{"formula": "H_i in a-In-Ga-Zn-O (In:Ga:Zn = 2:3:1)", "case": "mean over samples, Fermi level at the conduction band minimum, against ½H2", "xc": "DD-PBE0", "remark": "a learned potential made the glass; the activation energy is too high, to judge by measurements", "sum of the lowest formation energy and the long-range migration barrier, charge +1 [eV]": 0.82}
{"formula": "vacant O site in amorphous In–Ga–Zn oxide (In:Ga:Zn = 3:2:1)", "case": "174-atom sample no. 2, Fermi level at the conduction band minimum, against ½O2", "xc": "r2SCAN", "remark": "a learned potential made the glass; not checked against measurements; corrected for the glass's own relaxation", "sum of the lowest formation energy and the long-range migration barrier, charge +2 [eV]": 2.90}
{"formula": "oxygen vacancy in amorphous mixed In–Zn oxide, metal ratio In:Zn = 2:1", "case": "168-atom sample no. 8, Fermi level at the conduction band minimum, against ½O2", "xc": "HSE06", "remark": "a learned potential made the glass; not checked against measurements; the highest saddle's energy is only estimated; corrected for the glass's own relaxation", "sum of the lowest formation energy and the long-range migration barrier, charge +2 [eV]": 2.56}
{"formula": "oxygen vacancy in amorphous mixed In–Ga oxide, metal ratio In:Ga = 3:1", "case": "180-atom sample no. 1, Fermi level at the conduction band minimum, against ½O2", "xc": "HISS", "remark": "a learned potential made the glass; not checked against measurements", "sum of the lowest formation energy and the long-range migration barrier, charge +2 [eV]": 3.72}
{"formula": "vacant O site in amorphous In–Ga–Zn oxide (In:Ga:Zn = 1:3:2)", "case": "168-atom sample no. 6, Fermi level at the conduction band minimum, against ½O2", "xc": "DD-PBE0", "remark": "a learned potential made the glass; not checked against measurements", "sum of the lowest formation energy and the long-range migration barrier, charge +2 [eV]": 5.45}
{"formula": "vacant O site in amorphous In–Ga–Zn oxide (In:Ga:Zn = 2:1:2)", "case": "mean over samples, Fermi level at the conduction band minimum, against ½O2", "xc": "DD-PBE0", "remark": "a learned potential made the glass; not checked against measurements", "sum of the lowest formation energy and the long-range migration barrier, charge +2 [eV]": 3.90}
{"formula": "vacant O site in amorphous In–Ga–Zn oxide (In:Ga:Zn = 1:1:4)", "case": "mean over samples, Fermi level at the conduction band minimum, against ½O2", "xc": "HSE06 (relaxed in HSE06)", "remark": "a learned potential made the glass; not checked against measurements", "sum of the lowest formation energy and the long-range migration barrier, charge +2 [eV]": 3.84}
{"formula": "an O vacancy in amorphous In-Ga-Zn oxide (In:Ga:Zn = 4:1:1)", "case": "174-atom sample no. 4, Fermi level at the conduction band minimum, against ½O2", "xc": "r2SCAN", "remark": "a learned potential made the glass; not checked against measurements; corrected for the glass's own relaxation", "sum of the lowest formation energy and the long-range migration barrier, charge +2 [eV]": 2.39}
{"formula": "vacant O site in low-density amorphous InGaZnO4 (mass density 5.24 g/cm³)", "case": "168-atom sample no. 2, Fermi level at the conduction band minimum, against ½O2", "xc": "DD-PBE0", "remark": "a learned potential made the glass; not checked against measurements", "sum of the lowest formation energy and the long-range migration barrier, charge +2 [eV]": 4.89}
{"formula": "interstitial H in amorphous In-Ga oxide (In:Ga = 1:2)", "case": "180-atom sample no. 1, Fermi level at the conduction band minimum, against ½H2", "xc": "HISS", "remark": "a learned potential made the glass; the activation energy is too high, to judge by measurements", "sum of the lowest formation energy and the long-range migration barrier, charge +1 [eV]": 1.07}
{"formula": "H_i in a-In-Ga-Zn-O (In:Ga:Zn = 1:1:2)", "case": "162-atom sample no. 4, Fermi level at the conduction band minimum, against ½H2", "xc": "r2SCAN", "remark": "a learned potential made the glass; the activation energy is too high, to judge by measurements", "sum of the lowest formation energy and the long-range migration barrier, charge +1 [eV]": -0.01}
{"formula": "O-site vacancy in the amorphous phase of Ga2O3", "case": "180-atom sample no. 5, Fermi level at the conduction band minimum, against ½O2", "xc": "HISS", "remark": "a learned potential made the glass; not checked against measurements", "sum of the lowest formation energy and the long-range migration barrier, charge +2 [eV]": 6.48}
{"formula": "an O vacancy in amorphous In-Ga oxide (In:Ga = 1:5)", "case": "180-atom sample no. 1, Fermi level at the conduction band minimum, against ½O2", "xc": "r2SCAN", "remark": "a learned potential made the glass; not checked against measurements", "sum of the lowest formation energy and the long-range migration barrier, charge +2 [eV]": 4.21}
{"formula": "vacant O site in amorphous In–Ga–Zn oxide (In:Ga:Zn = 5:1:6)", "case": "mean over samples, Fermi level at the conduction band minimum, against ½O2", "xc": "HISS", "remark": "a learned potential made the glass; not checked against measurements", "sum of the lowest formation energy and the long-range migration barrier, charge +2 [eV]": 4.00}
{"formula": "H interstitial in amorphous Ga-Zn-O (Ga:Zn = 1:1)", "case": "162-atom sample no. 4, Fermi level at the conduction band minimum, against ½H2", "xc": "r2SCAN", "remark": "a learned potential made the glass; the activation energy is too high, to judge by measurements", "sum of the lowest formation energy and the long-range migration barrier, charge +1 [eV]": 0.65}
{"formula": "H at an interstitial site in a-In2O3", "case": "180-atom sample no. 3, Fermi level at the conduction band minimum, against ½H2", "xc": "HSE06 (relaxed in HSE06)", "remark": "a learned potential made the glass; the activation energy is too high, to judge by measurements", "sum of the lowest formation energy and the long-range migration barrier, charge +1 [eV]": -0.30}
{"formula": "H_i in a-In-Ga-Zn-O (In:Ga:Zn = 3:1:1)", "case": "168-atom sample no. 2, Fermi level at the conduction band minimum, against ½H2", "xc": "HSE06 (relaxed in HSE06)", "remark": "a learned potential made the glass; the activation energy is too high, to judge by measurements; the highest saddle's energy is only estimated", "sum of the lowest formation energy and the long-range migration barrier, charge +1 [eV]": 0.14}
{"formula": "an O vacancy in amorphous In-Zn oxide (In:Zn = 1:3)", "case": "153-atom sample no. 7, Fermi level at the conduction band minimum, against ½O2", "xc": "HSE06", "remark": "a learned potential made the glass; not checked against measurements; corrected for the glass's own relaxation", "sum of the lowest formation energy and the long-range migration barrier, charge +2 [eV]": 2.40}
{"formula": "an O vacancy in amorphous In-Ga-Zn oxide (In:Ga:Zn = 2:1:3)", "case": "mean over samples, Fermi level at the conduction band minimum, against ½O2", "xc": "HSE06", "remark": "a learned potential made the glass; not checked against measurements", "sum of the lowest formation energy and the long-range migration barrier, charge +2 [eV]": 2.99}
{"formula": "H interstitial in amorphous In-Ga-O (In:Ga = 1:1)", "case": "180-atom sample no. 5, Fermi level at the conduction band minimum, against ½H2", "xc": "DD-PBE0", "remark": "a learned potential made the glass; the activation energy is too high, to judge by measurements", "sum of the lowest formation energy and the long-range migration barrier, charge +1 [eV]": 0.77}
{"formula": "H_i in a-In-Ga-Zn-O (In:Ga:Zn = 2:1:1)", "case": "171-atom sample no. 5, Fermi level at the conduction band minimum, against ½H2", "xc": "HSE06", "remark": "a learned potential made the glass; the activation energy is too high, to judge by measurements", "sum of the lowest formation energy and the long-range migration barrier, charge +1 [eV]": 0.23}
{"formula": "H interstitial in amorphous Ga-Zn-O (Ga:Zn = 2:1)", "case": "168-atom sample no. 2, Fermi level at the conduction band minimum, against ½H2", "xc": "HISS", "remark": "a learned potential made the glass; the activation energy is too high, to judge by measurements", "sum of the lowest formation energy and the long-range migration barrier, charge +1 [eV]": 1.03}
{"formula": "H interstitial in amorphous In-Zn-O (In:Zn = 1:2)", "case": "156-atom sample no. 4, Fermi level at the conduction band minimum, against ½H2", "xc": "DD-PBE0", "remark": "a learned potential made the glass; the activation energy is too high, to judge by measurements", "sum of the lowest formation energy and the long-range migration barrier, charge +1 [eV]": 0.21}
{"formula": "vacant O site in amorphous In–Ga–Zn oxide (In:Ga:Zn = 4:2:3)", "case": "168-atom sample no. 2, Fermi level at the conduction band minimum, against ½O2", "xc": "DD-PBE0", "remark": "a learned potential made the glass; not checked against measurements", "sum of the lowest formation energy and the long-range migration barrier, charge +2 [eV]": 3.85}
{"formula": "H_i in a-In-Ga-Zn-O (In:Ga:Zn = 10:1:1)", "case": "177-atom sample no. 5, Fermi level at the conduction band minimum, against ½H2", "xc": "r2SCAN", "remark": "a learned potential made the glass; the activation energy is too high, to judge by measurements", "sum of the lowest formation energy and the long-range migration barrier, charge +1 [eV]": -0.44}
{"formula": "H_i in a-In-Sn-Zn-O (In:Sn:Zn = 3:1:2)", "case": "145-atom sample no. 1, Fermi level at the conduction band minimum, against ½H2", "xc": "HSE06", "remark": "a learned potential made the glass; the activation energy is too high, to judge by measurements", "sum of the lowest formation energy and the long-range migration barrier, charge +1 [eV]": -0.09}
{"formula": "H interstitial in amorphous In-Zn-O (In:Zn = 1:5)", "case": "mean over samples, Fermi level at the conduction band minimum, against ½H2", "xc": "HSE06", "remark": "a learned potential made the glass; the activation energy is too high, to judge by measurements", "sum of the lowest formation energy and the long-range migration barrier, charge +1 [eV]": 0.08}
{"formula": "oxygen vacancy in amorphous mixed In–Zn oxide, metal ratio In:Zn = 1:1", "case": "162-atom sample no. 5, Fermi level at the conduction band minimum, against ½O2", "xc": "HSE06", "remark": "a learned potential made the glass; not checked against measurements; corrected for the glass's own relaxation", "sum of the lowest formation energy and the long-range migration barrier, charge +2 [eV]": 2.77}
{"formula": "oxygen vacancy in amorphous mixed Ga–Zn oxide, metal ratio Ga:Zn = 5:1", "case": "174-atom sample no. 8, Fermi level at the conduction band minimum, against ½O2", "xc": "DD-PBE0", "remark": "a learned potential made the glass; not checked against measurements", "sum of the lowest formation energy and the long-range migration barrier, charge +2 [eV]": 6.30}
{"formula": "vacant O site in amorphous In–Ga–Zn oxide (In:Ga:Zn = 1:2:1)", "case": "171-atom sample no. 1, Fermi level at the conduction band minimum, against ½O2", "xc": "HISS", "remark": "a learned potential made the glass; not checked against measurements", "sum of the lowest formation energy and the long-range migration barrier, charge +2 [eV]": 4.77}
{"formula": "H interstitial in amorphous In-Ga-O (In:Ga = 2:1)", "case": "180-atom sample no. 6, Fermi level at the conduction band minimum, against ½H2", "xc": "HSE06", "remark": "a learned potential made the glass; the activation energy is too high, to judge by measurements", "sum of the lowest formation energy and the long-range migration barrier, charge +1 [eV]": 0.22}
{"formula": "H interstitial in amorphous In-Zn-O (In:Zn = 5:1)", "case": "174-atom sample no. 2, Fermi level at the conduction band minimum, against ½H2", "xc": "r2SCAN", "remark": "a learned potential made the glass; the activation energy is too high, to judge by measurements", "sum of the lowest formation energy and the long-range migration barrier, charge +1 [eV]": -0.57}